Pt3TeSe3 (R3m, No. 160) by DFT-PBEsol → line resistivity at 8 nm linewidth and 300 K (square cross-section, spin-orbit effects included) 34.8 μΩ·cm
Bi4Hf3CsSb (P6/mmm, No. 191) by DFT-PBEsol → line resistivity at 8 nm linewidth and 300 K (square cross-section, spin-orbit effects included) 42.0 μΩ·cm
AuPt2CaB (P4mm, No. 99) by DFT-PBEsol → line resistivity at 8 nm linewidth and 300 K (square cross-section, spin-orbit effects included) 29.8 μΩ·cm
InTl2 (P63/mmc, No. 194) by DFT-PBEsol → line resistivity at 8 nm linewidth and 300 K (square cross-section, spin-orbit effects included) 24.0 μΩ·cm
Re2VTa2 (I4/mmm, No. 139) by DFT-PBEsol → line resistivity at 8 nm linewidth and 300 K (square cross-section, spin-orbit effects included) 21.8 μΩ·cm